DFT results

Compound, Space group, System, Method, Remark, Result, expt.
SiSSe, "C2/m, no. 12", "-4.5% biaxial strain in the (001) plane, other dimensions held", SevenNet-0+D3(BJ) (machine-learned potential), -, ΔE vs. the undeformed cell 19.57 meV atom⁻¹; direction-averaged in-plane stress σip (positive for tension) -3.197 GPa, -
Sr2LaTaSe6, "R-3, no. 148", on the lattice of Ba2LaTaSe6, r2SCAN, without LO-TO splitting, ω_max(Γ) 233 cm^-1, -
BeO, P42/mnm, "+2.4% biaxial strain in the (100) plane, other dimensions held", RS-DDH, -, calculated lowest direct bandgap 10.09 eV, "unstrained BeO (wurtzite, P63mc): band gap = 10.5 eV (approximate value)"
HfTiMoPt, "P4mm, no. 99", -, r2SCAN, -, formation enthalpy -0.65 eV/atom, -
W3Fe5, P4/mmm, -, r2SCAN-L, -, formation enthalpy 0.10 eV/atom, -
HfAu5Al4, "P4/mmm, no. 123", -, PBEsol, -, mean density of states in a window of roughly ±0.2 eV centred on EF 0.408 states/eV per atom, -
Au2ZnSnSe3S, Cm, -, HSE06, -, calculated lowest direct bandgap 0.500 eV; reciprocal of the direction-averaged inverse hole effective mass 0.168 m₀, -
CsKLa2O4, "P-6m2, no. 187", -, DD-RSH-CAM, -, calculated band-gap energy 5.73 eV, -